compound  system  functional  remark  result
hydroxylated (-111) surface of monoclinic ZrO₂ with 4.5 bridging OH groups per nm²  surface O atom (bonded to H and Zr; accepting an H bond from O; 0.3 Å above the adsorbate-free surface's top heavy atom) beside intact adsorbed Ti(NMe2)4, coverage = 0.75/nm2  HSE06 ΔSCF on r2SCAN+rVV10 geometries  its lab check passed, but had no case like this; a bond of the surface opens  O 1s binding energy (referenced to the vacuum level of the adsorbate-free surface, calibrated to one measured line) 535.32 eV; EB(O 1s) − EB(substrate O 1s) 0.68 eV
α-cristobalite SiO₂ (101) with silanol number αOH = 4.9 nm⁻² (single silanols)  O atom (in C4H13N2OV; bonded to H and V; accepting 2 H bonds from O) of the adsorbed product of the step O-V(NMe2)3* + H2O → O-V(NMe2)2(OH)* + HNMe2 (earlier: V(NMe2)4 binds at O-H and loses NMe2 as HNMe2), coverage = 0.61/nm2  PBEsol ΔSCF on r2SCAN+rVV10 geometries  its lab check passed, but had no case like this; the product may have lower forms  O 1s binding energy (referenced to the vacuum level of the adsorbate-free surface, calibrated to one measured line) 537.85 eV; EB(O 1s) − EB(substrate O 1s) -0.09 eV
(111) surface of iridium with 25% of its fcc hollows occupied by oxygen in a 2×2 superstructure  O atom (bonded to C, and to Ir of the surface) of intact adsorbed EtCOOH, coverage = 0.98/nm2  r2SCAN ΔSCF on r2SCAN+rVV10 geometries  its lab check passed, but had no case like this; at best metastable, as a reacted form is lower  O 1s binding energy (referenced to the Fermi level, calibrated to one measured line) 532.02 eV
hydroxylated bixbyite In2O3(111), with 3.4 bridging OH per nm²  surface O atom (bonded to In, and to Zr of the adsorbate; 0.6 Å above the adsorbate-free surface's top heavy atom) beside the adsorbed product of the step O-H* + ZrCp(NMe2)3 → O-Zr(C5H5)(NMe2)2* + HNMe2, coverage 0.56 per nm²  r2SCAN ΔSCF on r2SCAN+rVV10 geometries  its lab check passed, but had no case like this; the product may have lower forms  O 1s binding energy (referenced to the vacuum level of the adsorbate-free surface, calibrated to one measured line) 534.17 eV; EB(O 1s) − EB(substrate O 1s) 0.30 eV; O 1s core-level shift excluding final-state screening, relative to the same line of the substrate 0.10 eV; final-state term of ΔEB(O 1s) relative to the substrate peak 0.20 eV
fluorinated monoclinic HfO2(001), with 7.6 bridging F per nm²  O atom (in C2H5O; bonded to C, and to Hf of the surface) of reacted Si(OEt)4 (split into C6H15O3Si (on Hf and O) and C2H5O (on Hf)), coverage 0.95 per nm²  r2SCAN ΔSCF on r2SCAN+rVV10 geometries  its lab check passed, but had no case like this; one of several forms of this termination; the surface is metastable, as it has a lower form; other products may be lower  O 1s binding energy (referenced to the vacuum level of the adsorbate-free surface, calibrated to one measured line) 536.44 eV; EB(O 1s) − EB(substrate O 1s) 0.00 eV; O 1s core-level shift excluding final-state screening, relative to the same line of the substrate -0.62 eV; final-state term of ΔEB(O 1s) relative to the substrate peak 0.62 eV
amorphous InGaZnO₄ with 6.9 OH groups/nm²  surface O atom (bonded to Ga and In, and to Hf of the adsorbate; 0.4 Å below the adsorbate-free surface's top heavy atom) beside reacted Hf(NEtMe)4 (turned into C12H33HfN4 (with H from the slab, on Ga and O)), coverage = 0.43/nm2  PBEsol ΔSCF on r2SCAN+rVV10 geometries  its lab check passed, but had no case like this; one small patch, and a learned potential made the glass; the surface is metastable, as it has a lower form; other products may be lower  O 1s binding energy (referenced to the vacuum level of the adsorbate-free surface, calibrated to one measured line) 534.67 eV; EB(O 1s) − EB(substrate O 1s) 0.03 eV
OH/Si(111) (1 ML, atop)  surface O atom (bonded to 2 H and Si; donating an H bond to Br, donating an H bond to O; 0.1 Å below the adsorbate-free surface's top heavy atom) beside reacted HBr (split into Br (with no bond to the surface) and H (on O)), coverage = 0.87/nm2  PBEsol ΔSCF on r2SCAN+rVV10 geometries  its lab check passed, but had no case like this; an idealized termination; other products may be lower  O 1s binding energy (referenced to the vacuum level of the adsorbate-free surface, calibrated to one measured line) 538.09 eV
pair of Pt(111) electrodes separated by amorphous ZrO₂  O atom (bonded to 4 Zr at 2.07 to 2.43 Å; 3.7 Å into the amorphous ZrO2 from the electrode's outer plane) in a stack  r2SCAN ΔSCF  atoms' shifts narrowly missed their lab check; one small model of the interface; the oxide's binding energies are probably too high  O 1s BE (vs. EF, calibrated to one measured line) 530.05 eV
a-Si₂N₂O with 1.7 NH₂/nm², 3.4 OH/nm² and 3.4 NH/nm²  O atom (bonded to Si of the surface) of reacted O2 (split into O (on N) and O (on Si)), coverage = 0.85/nm2  PBEsol ΔSCF on r2SCAN+rVV10 geometries  its lab check passed, but had no case like this; one small patch, and a learned potential made the glass; the surface is metastable, as it has a lower form; other products may be lower; less sure, as electrons probably drifted into a level that the hole pulls down  O 1s binding energy (referenced to the vacuum level of the adsorbate-free surface, calibrated to one measured line) 534.61 eV; EB(O 1s) − EB(substrate O 1s) -1.74 eV
orthorhombic Hf0.5Zr0.5O2 between TiN(111) electrodes with 5.6 more O per nm²  added O atom (bonded to 2 Ti at 2.01 to 2.20 Å and 2 Zr at 2.18 to 2.28 Å; 1.5 Å into the orthorhombic Hf0.5Zr0.5O2 from the electrode's outer plane that the polarization points away from) at interstitial O (1.5 Å into the orthorhombic Hf0.5Zr0.5O2 from the electrode's outer plane that the polarization points away from) in a stack  r2SCAN ΔSCF  atoms' shifts narrowly missed their lab check; one small model of the interface; the oxide has a head-to-head domain wall; includes a wider rearrangement of the stack; atoms move off their sites; the oxide's binding energies are probably too high  O 1s BE (vs. EF, calibrated to one measured line) 530.52 eV
hydroxylated hexagonal La2O3(0001), with 10.0 OH per nm²  surface O atom (bonded to H and 2 La, and to Hf of the adsorbate; 0.1 Å above the adsorbate-free surface's top heavy atom) beside intact adsorbed HfCl4, coverage 0.83 per nm²  r2SCAN ΔSCF on r2SCAN+rVV10 geometries  its lab check passed, but had no case like this; one of several forms of this termination; the surface is metastable, as it has a lower form; a bond of the surface opens; a little less sure, as it converged slowly  O 1s binding energy (referenced to the vacuum level of the adsorbate-free surface, calibrated to one measured line) 535.09 eV
bare W(110)  O atom (in C5H7O2; bonded to C, and to 2 W of the surface) of the adsorbed product of the step Cu(acac)2 → Cu(acac)* + acac*, coverage 0.88 per nm²  PBEsol ΔSCF on r2SCAN+rVV10 geometries  its lab check passed, but had no case like this; the product may have lower forms  O 1s binding energy (referenced to the Fermi level, calibrated to one measured line) 531.85 eV